Calculated properties

## beta-Si3N4 [P63/m], Ti on Si's site next to a vacancy of N, charge +3, on the N site with 3 Si at 1.73 Å, atom: Si with 3 N at 1.66 Å, 2.4 Å from the defect
DFT-r2SCAN results
Si Bader charge q (ground state): 2.96 e
change in Si Bader charge relative to the perfect crystal: -0.12 e

## bare Ag(111), ordered monolayer of the carboxylic acid C12H24O3 (R-COOH → RCOO* + ½ H2, R = 11-hydroxyundecyl), 4.63 molecules per nm², 1 per cell
r2SCAN+rVV10 on rev-vdW-DF2 geometries results
remark: this kind of calculation missed its lab check; such changes were mostly too negative
ΔΦ: 0.12 eV

## monoclinic hafnium dioxide [P2₁/c, No. 14], Sn_Hf-Si_Hf associate, charge -1, spin 1/2, about C1 symmetry, nucleus: O with 3 Hf at 2.14 to 2.27 Å and 1 Sn at 2.33 Å, 2.33 Å from the atom with the most spin
r2SCAN on HSE06 geometries results
remark: this charge is never the stable one; in a test radical the isotropic part was over 25% off the all-electron value
isotropic ¹⁷O hyperfine constant A_iso: -74.2 MHz
¹⁷O anisotropic HFCC A_aniso (A∥ = A_iso + 2A_aniso): -13.6 MHz

## ordered Ga₀.₈₇₅Al₀.₁₂₅As [F4̄3m, No. 216], Agᵢ, ordered alloy, at the chemical-potential limit that minimizes the defect formation energy, μ_Ag = 0 eV referenced to the element
r2SCAN with HSE06 band edges results
remark: a lower state may be missing; not checked against measurements
E_f(q = +1, EF = E_VBM): 1.37 eV
midgap formation energy: 2.11 eV

## α-quartz GeO2 [P3121], As migration by the interstitial mechanism, path: the lowest for long-range travel, charge -1
DFT-r2SCAN results
remark: not checked against measurements
migration energy barrier: 1.51 eV

## Pca2_1 Hf₀.₅Zr₀.₅O₂(111) ferroelectric capacitor with Pt(111) electrodes under short-circuit boundary conditions, 6 cation planes thick, ordered alloy, fcc Pt strained to fit the film, abrupt single-domain model, polarization counted from cubic fluorite, with 1/2 O removed and 1/2 N added for each outermost cation at its top interface, polarized toward the top interface, planes counted from the interface that the polarization points away from
r2SCAN+rVV10 results
remark: not checked against measurements; an electrode reconstructed
polar cation–anion offset (out of plane, cation plane no. 1): 0.12 Å
polar cation–anion offset (out of plane, cation plane no. 2): 0.16 Å
polar cation–anion offset (out of plane, cation plane no. 3): 0.16 Å
polar cation–anion offset (out of plane, cation plane no. 4): 0.16 Å
polar cation–anion offset (out of plane, cation plane no. 5): 0.16 Å

## monolayer TiOCl₂ in the NbOI₂ structure, row-alternating antipolar phase, in-plane cell taken from the polar form
r2SCAN+rVV10 results
remark: not checked against measurements
total energy minus that of the polar form: -1.6 meV per 8-atom cell

## amorphous oxide of In and Zn in the atomic ratio 1:2, O atom (bonded to 1 In and 3 Zn; 3.18 Å from the defect) at interstitial H (charge -1; as H on metal; nearest metals In at 1.9 Å, In at 2.0 Å, Zn at 2.8 Å, In at 2.9 Å and Zn at 3.1 Å)
DFT-r2SCAN results
remark: not checked against measurements; a learned potential made the glass; usually not the lowest form at this charge; without the cell's charged background, about 0.2 eV higher per unit of positive charge; with the core hole its sign may differ
O 1s binding energy shift without final-state effects, relative to the O average in the defect-free film: -0.36 eV
initial-state oxygen 1s core-electron binding energy minus that of the same atom without the defect: 0.07 eV

## Cu-for-Al substitution at the coincidence-site-lattice interface of RuAl(110) with O-terminated α-quartz SiO₂(0001), energetically preferred site, 1.26 nm² of interface per solute atom, 10:6 surface cells matched at 0°, mismatch strain of 1.1% and -1% taken up by SiO₂
DFT-r2SCAN results
remark: an idealized interface, with no sites tried inside the SiO2; the partner has distorted; may not be fully relaxed; the host has moments that may be an artifact; the interface was relaxed in a higher electronic state
nearest O neighbour distance from the Cu solute: 1.99 Å
nearest Al neighbour distance from the Cu solute: 2.46 Å
nearest Ru neighbour distance from the Cu solute: 2.46 Å
Bader charge of the copper solute: 0.06 e
atomic volume of the Cu solute (Voronoi): 17.1 Å^3

## amorphous oxide of Ga and Zn in the atomic ratio 5:1, O atom (bonded to 3 Ga; 2.65 Å from the defect) at an O vacancy holding one H (charge +1; as H on metal; the missing O was bonded to 2 Ga and 1 Zn; nearest metals Ga at 2.0 Å, Ga at 2.0 Å, Zn at 2.6 Å, Ga at 3.1 Å and Ga at 3.3 Å)
LAK on r2SCAN geometries results
remark: such values missed their lab check; a learned potential made the glass
¹⁷O quadrupolar coupling constant C_Q: 5.64 MHz

## gallium(III) arsenide (GaAs), Mn_Ga, charge -1, spin 5/2, about Td symmetry, nucleus: As with 4 Ga at 2.44 to 2.45 Å, 6.2 Å from the atom with the most spin, mean of 12 alike
PBEsol on HSE06 geometries results
arsenic-75 quadrupolar coupling constant CQ: -8.78 MHz
integrated spin magnetization in the atom's Voronoi volume: 0.010 electrons

## single Bi adatom on clean InAs(110)
transition-state theory on PBEsol with r2SCAN+rVV10's prefactor results
remark: the same calculation in r2SCAN+rVV10 missed its lab check on barriers
k_hop,2 per path, second-easiest direction (T = 25 °C): 7.9e-05 s⁻¹
k_hop,2 per path, second-easiest direction (T = 100 °C): 0.16 s⁻¹
k_hop,2 per path, second-easiest direction (T = 250 °C): 930 s⁻¹
k_hop,2 per path, second-easiest direction (T = 400 °C): 110000 s⁻¹

## SiH₃Cl* → SiH₃* + Cl* on tetragonal MoSi₂(112), Si-terminated, 9.7 CO nm⁻² precoverage, surface cell area 1.24 nm²
rev-vdW-DF2 results
remark: this method missed its lab check on clean surfaces' barriers; the layer has a lower arrangement that the search missed; the surface itself rearranges; counts from the reactant's rearranged layer; the top may be too high, as its layer is in a higher form than the reactant's; may include a further rebuilding of the surface; only an estimate, as no saddle converged; it binds differently on the clean surface
ETS(covered) − ETS(clean), both relative to the gas phase: 1.61 eV

## ordered Hf₀.₅Zr₀.₅O₂ [Pc, No. 7], Hᵢ-C_O associate, O position, neighbour shell 2 Hf + 1 Zr averaging 2.11 Å, spin moment 1 μB at q = +2, 0 μB at q = +1, metastable at q = +1
DFT-r2SCAN results
remark: it has rearranged away from the named sites; one charge is never the lowest (negative U); such values missed their lab check
energy released on relaxing charge state +2 from the equilibrium geometry of charge state +1 to its own: 1.03 eV
Huang–Rhys factor S for relaxation in charge state +2 from the geometry of charge state +1: 22
1D effective phonon energy ħΩ, charge +2, +2/+1 CCD: 41 meV
energy released on relaxing charge state +1 from the equilibrium geometry of charge state +2 to its own: 1.04 eV
Huang–Rhys factor S for relaxation in charge state +1 from the geometry of charge state +2: 24
1D effective phonon energy ħΩ, charge +1, +2/+1 CCD: 37 meV

## formation of C₂H₆* and Al* from Al(C₂H₅)* and H* on the Al-terminated Ni₂Al₃ (101̄1) facet
harmonic transition-state theory on rev-vdW-DF2 results
remark: this method missed its lab check on barriers
log10 k_fwd (s⁻¹ per site, unit coverages) at 200 °C: -4.5
log10 k_fwd (s⁻¹ per site, unit coverages) at 300 °C: -1.5
log10 k_fwd (s⁻¹ per site, unit coverages) at 400 °C: 0.7
log10 of the reverse rate constant in s⁻¹ at 300 °C, per site at unit coverages: -0.6

## aluminium nitride (AlN), Ga_Al-C_N associate, charge 0, spin 1/2, about C1 symmetry, nucleus: N with 4 Al at 1.89 to 1.91 Å, 3.11 Å from the atom with the most spin
r2SCAN on HSE06 geometries results
remark: in a test radical the isotropic part was over 25% off the all-electron value
isotropic hyperfine parameter A_iso of ¹⁴N: 6.55 MHz
dipolar hyperfine coupling T of ¹⁴N (A∥ = A_iso + 2T): 2.88 MHz

## amorphous oxide of In and Ga in the atomic ratio 2:1, O atom (bonded to 2 In and 1 Ga; 3.28 Å from the defect) at an O vacancy (charge 0; the missing O was bonded to 1 In and 2 Ga; nearest metals In at 1.5 Å, Ga at 1.9 Å, In at 3.2 Å, Ga at 3.2 Å and Ga at 3.4 Å)
LAK on r2SCAN geometries results
remark: such values missed their lab check; a learned potential made the glass; includes a lasting rearrangement of the glass
¹⁷O quadrupolar coupling constant C_Q: 4.90 MHz

## reaction 5/3 Al(CH3CH(CH2)CH3)3(g) + Co(tmeda)Cl2(g) → CoAl(s) + 2/3 AlCl3(g) + tmeda(g) + 5 CH3C(CH2)CH3(g) + 5/2 H2(g), tmeda: tetramethylethylenediamine
r2SCAN+rVV10//rev-vdW-DF2 results
remark: this method missed its lab check, putting depositions too far uphill
ΔE_elec of reaction: 2.22 eV
ΔrG at 200 °C, pi = 1 bar for every gas: -3.09 eV
ΔrG at 300 °C, pi = 1 bar for every gas: -4.02 eV
ΔrG at 400 °C, pi = 1 bar for every gas: -4.96 eV

## t-ZrO₂ (P42/nmc) co-doped on the anion sublattice with 3.12% N and 3.12% F, no applied stress or strain, modeled with a Zr₃₂O₆₀N₂F₂ cell
DFT (LDA) results
remark: the same calculation in r2SCAN+rVV10 missed its lab check
energy relative to the polar orthorhombic Pca2_1 phase: 17.2 meV per formula unit

## amorphous oxide of In and Ga in the atomic ratio 1:2, H atom (neighbours Ga at 1.54 Å (which has 3 O), Ga at 2.10 Å (5 O); nearest O at 2.41 and 2.42 Å) at an O vacancy with two H 3.5 and 4.1 Å away (charge 0; as two H on metals; the missing O was bonded to 1 In and 2 Ga; the metals nearest to the vacant site are Ga at 2.0 Å, In at 2.0 Å, Ga at 2.3 Å, In at 3.0 Å and In at 3.5 Å)
LAK on r2SCAN geometries results
remark: such values missed their lab check, which had only other elements; a learned potential made the glass
²H quadrupole coupling C_Q (eQV_zz/h): 0.091 MHz
quadrupolar asymmetry parameter ηQ: 0.17

## alpha-aluminium oxide, Ni_Al, charge 0, spin 1/2, about C1 symmetry, nucleus: Ni with 6 O at 1.87 to 2.01 Å, part of the defect and with the most spin
DD-PBE0 on HSE06 geometries results
integrated spin magnetization in the atom's Voronoi volume: 0.907 electrons

## perovskite-phase SrHfO₃ with 2 gadolinium substituted for strontium and 1 strontium vacancy for every 8 formula units, configuration: lowest-energy found, stress: none, space group: Pm, axes: pseudocubic (a ≤ b ≤ c)
r2SCAN+rVV10 results
remark: not checked against measurements; includes local shifts around the defects
site-averaged Hf polar displacement δa: 0.030 Å
average polar displacement of Hf along b: 0.000 Å
mean Hf polar displacement along the c axis: 0.033 Å
ionic polarisation (point-charge model, formal valences): 11.2 μC/cm²

## adsorbate-free Co(0001), C atom (in C4O4W; bonded to O and W, and to 2 Co of the surface) of the adsorbed product of the step W(CO)5* → W(CO)4* + CO* (earlier: W(CO)6 dissociates at its bond to CO), adsorbate coverage of 1.19 per nm²
r2SCAN on r2SCAN+rVV10 geometries results
remark: the product may have lower forms
ground-state q_Bader(C): 0.47 e
q_Bader(C) with the core hole (hole charge included): -0.24 e
increase in the adsorbate's Bader electron population with the core hole (an overestimate of the charge transfer): 1.08

## one Ag_Si substitutional defect at 0.3 Å depth under the C49-TiSi₂(021) surface with Si termination, lattice parameters a < c < b
rev-vdW-DF2 results
remark: the real surface would probably be partly covered by its own adatoms
vertical offset of Ag above the highest atoms of the clean substrate: -0.02 Å
distance of Ag from the ideal lattice position: 0.48 Å
nearest Ag–Si separation: 2.76 Å
nearest Ag–Ti separation: 2.76 Å
Bader charge of the silver atom: -0.26 e
maximum relaxation distance of any host atom: 0.17 Å